[r²SCAN] cotunnite-type SrH2: magnetic moment = 0.00 μ_B/atom